| crystal | functional | remark | reaction free energy ΔG at 400 °C and 1 bar [kJ/mol] |
|---|---|---|---|
| the gas-phase silylation BCl3 + SiH4 → BCl2SiH3 + HCl | ωB97M-V//ωB97X-D3(BJ) | not checked against measurements | 78.7 |